{"compound": "tetragonal NaPuWO₄(SeO₄)", "space_group": "I4̄", "method": "DFT (r2SCAN)", "sizes of spin moments (with spin-orbit coupling, Pu) [μB]": 4.30, "net spin moment (with spin-orbit coupling) [μB per formula unit]": 4.87}
{"compound": "tetragonal BaAg₂U₂S₇", "space_group": "I4/mmm", "method": "r²SCAN+rVV10", "sizes of spin moments (with spin-orbit coupling, U) [μB]": 1.16}
{"compound": "CuNi2TeO6", "space_group": "P1", "method": "r²SCAN+U", "sizes of spin moments (with spin-orbit coupling, Cu) [μB]": 0.72, "sizes of spin moments (with spin-orbit coupling, Ni) [μB]": 1.67, "net spin moment (with spin-orbit coupling) [μB per formula unit]": 1.00}
{"compound": "monoclinic ZnNpF₆·3H₂O", "space_group": "C2/c", "method": "r²SCAN+U", "sizes of spin moments (with spin-orbit coupling, Np) [μB]": 2.49}
{"compound": "monoclinic Ag₃UI₂Br₆", "space_group": "C2/m", "method": "r²SCAN+U", "sizes of spin moments (with spin-orbit coupling, U) [μB]": 1.20}
{"compound": "K2MnSnF6", "space_group": "R-3", "method": "r²SCAN+U", "sizes of spin moments (with spin-orbit coupling, Mn) [μB]": 4.25}
{"compound": "K3NpF6", "space_group": "P21/c", "method": "DFT (r2SCAN)", "sizes of spin moments (with spin-orbit coupling, Np) [μB]": 3.30, "net spin moment (with spin-orbit coupling) [μB per formula unit]": 3.88}
{"compound": "monoclinic Rb₂CdPuSe₄", "space_group": "P2/m", "method": "r²SCAN+rVV10", "sizes of spin moments (with spin-orbit coupling, Pu) [μB]": 3.95}